Calculated properties

The reaction O-H* + HfCl4 → O-HfCl3* + HCl at a full inhibitor layer of CF3C2H4SH (bound by CF3C2H4SH + OH* → C3H4SF3* + H2O; 3.3 per nm²), less one molecule per cell, on amorphous HfO$_{2}$ film surface with an areal OH density of 6.7/nm² (1.19 nm² cell) was studied in r2SCAN+rVV10 (remark: one patch of a glass that a learned potential made), where its reacting H-Cl distance at the transition state equals 1.41 Å, its reacting Hf-O distance at the transition state equals 1.94 Å, its reacting O-H distance at the transition state equals 1.44 Å and its reacting Hf-Cl distance at the transition state equals 2.88 Å. The reaction MoCl5 → MoCl4* + Cl* at a full inhibitor layer of C6H6 (bound by C6H6 → C6H5* + ½ H2; 2.7 per nm²) on bare W(110) (1.48 nm² cell, gas at 10 Pa) was studied in transition-state theory on r2SCAN+rVV10 (remark: not checked against measurements; each molecule is taken to wait as the bound ion; from a constrained structure, not a true saddle; the adsorbed precursor is ionized, so this holds only at about one per cell; the inhibitors move aside, over an unknown barrier; the rate leaves out the wait in a deeper state, so may be far too fast; the top may be a constrained point on the way into the layer; the top may be too high; with estimated vibrations), where its log10 of the prefactor of the reaction from the adsorbed state in s⁻¹ (400 °C) equals 11.8 and its log10 of the rate constant of the reaction from the adsorbed state in s⁻¹ (400 °C) equals 4.6. Within transition-state theory on r2SCAN+rVV10, the reaction [C7H5O2]* + Ru(tmm)(CO)3 → [C7H5O2]Ru(tmm)(CO)2* + CO (Ru(tmm)(CO)3 = tricarbonyl(trimethylenemethane)ruthenium) at a full inhibitor layer of benzoic acid (bound by PhCOOH → C7H5O2* + ½ H2; 5.6 per nm²), less one molecule per cell, on bare TiN(100) slab (1.78 nm² cell, gas at 10 Pa) (remark: not checked against measurements; from a constrained structure, not a true saddle; with estimated vibrations) is found to have a log10 of the prefactor of the reaction from the adsorbed state in s⁻¹ (250 °C) of 11.3 and a log10 of the rate constant of the reaction from the adsorbed state in s⁻¹ (250 °C) of -56.5. Within transition-state theory on optB88-vdW//r2SCAN+rVV10, the reaction HfCp2Me2 → HfC11H13* + CH3* (HfCp2Me2 = bis(cyclopentadienyl)dimethylhafnium) at a full inhibitor layer of butanethiol (bound by BuSH → C4H9S* + ½ H2; 6.1 per nm²), less one molecule per cell, on clean Cu(111) (1.48 nm² cell, gas at 10 Pa) (remark: not checked against measurements; a surface atom is drawn up, over an unknown barrier; from a constrained structure, not a true saddle; the inhibitors move aside, over an unknown barrier; with estimated vibrations) is found to have a log10 of the rate constant of the reaction from the adsorbed state in s⁻¹ (250 °C) of -39.9. The reaction N-H* + Hf(MeCp)2Me(OMe) → N-Hf(MeCp)2(OMe)* + CH4 (Hf(MeCp)2Me(OMe) = methoxo(methyl)bis(methylcyclopentadienyl)hafnium) on NH$_{2}$-functionalized α-cristobalite SiO$_{2}$(101) (4.9 groups nm⁻²) (1.63 nm² cell, gas at 10 Pa) was studied in transition-state theory on rev-vdW-DF2//r2SCAN+rVV10 (remark: this method missed its lab check on sticking probabilities; the slab has a lower form; the surface is metastable, as it has a lower form; with estimated vibrations), where its log10 of the net rate per site in s⁻¹, ignoring competing reactions (150 °C) equals -10.9, its log10 of the net rate per site in s⁻¹, ignoring competing reactions (250 °C) equals -9.7, its log10 of the net rate per site in s⁻¹, ignoring competing reactions (350 °C) equals -8.8 and its log10 of the net rate per site in s⁻¹, ignoring competing reactions (450 °C) equals -8.2. Within transition-state theory on optB88-vdW//r2SCAN+rVV10, the reaction Ru(EtCp)2 → C14H17Ru* + H* (by C-H scission, with the H going to the surface's O; Ru(EtCp)2 = bis(ethylcyclopentadienyl)ruthenium) at a full inhibitor layer of (dimethylamino)trimethylsilane (bound by SiMe3(NMe2) → SiC3H9* + C2H6N*; 1.1 per nm²) on (0001)-oriented Ru with a (2×2) superstructure of hcp-bound O (one O per four surface Ru atoms) (1.76 nm² cell, gas at 10 Pa) (remark: not checked against measurements; from a constrained structure, not a true saddle; the inhibitors move aside, over an unknown barrier; with estimated vibrations) is found to have a log10 of the rate constant of the reaction from the adsorbed state in s⁻¹ (250 °C) of -9.1.